HSE06 run on trigonal Zn3Pb3Se5Te (P3m1, No. 156) finished: theoretical lowest direct bandgap = 1.690 eV
r2SCAN run on cubic Mo2Ta (Fd-3m, No. 227) finished: volume = 17 Å^3/atom
rev-vdW-DF2 run on ScInSeTe2 (R-3m), R-3m order with 0% unlike pairs finished: E_f = -0.8 eV/atom
PBEsol run on Au8In2Bi (P-1), +0.8% biaxial strain in the (100) plane finished: DOS within ~0.4 eV of EF = 0.320 states/eV per atom, strain energy per atom = 0.724 meV atom⁻¹, average in-plane normal stress (+ tensile, − compressive) = 0.764 GPa
r2SCAN run on monoclinic Cu21Ir2Ag (P2/m, No. 10) finished: DOS within ~0.4 eV of EF = 0.431 states/eV per atom
MACE-MPA-0 (machine-learned potential) run on trigonal ordered Sc2Ni3Si0.5Ge0.5 (P-3m1, No. 164) finished: volume = 14 Å^3/atom
r2SCAN run on LaZnAl2Ga (I4mm) finished: density = 5.473 g/cc, ⟨dNN⟩ = 2.665 Å, cell parameter a = 4.280 Å, unit-cell parameter c = 10.87 Å, mean bond length between the Ga site and its 5 nearest neighbours = 2.605 Å
MACE-MPA-0 (machine-learned potential) run on tetragonal SnInNaTe4 (I-4, No. 82) finished: elastic tensor component C44 = 11.81 GPa, ν_VRH = 0.294, longitudinal sound velocity vl (polycrystalline) = 2.331 km/s, polycrystalline shear wave velocity = 1.258 km/s, elastic Debye temperature θD = 123.5 K
vdW-DF-cx run on monoclinic ordered Hg0.2Zn0.8Se0.2Te0.8 (Cm, No. 8), at 1.5 GPa finished: theoretical VBM–CBM gap = 0.6 eV
LDA run on orthorhombic ZnPt2Fe (Pmmm, No. 47), spins parallel finished: DOS within ~0.4 eV of EF = 0.652 states/eV per atom, spin polarization near EF = -54.86 %, maximum site-projected spin moment = 3.011 μ_B
r2SCAN run on TiMnFePt (F-43m) (remark: doubtful) finished: volume = 14 Å^3/atom
PBEsol run on Mn4Ir2Co (R-3m) finished: DOS within ~0.2 eV of EF = 1.135 states/eV per atom, spin polarization near EF = 55.15 %, maximum site-projected spin moment = 3.153 μ_B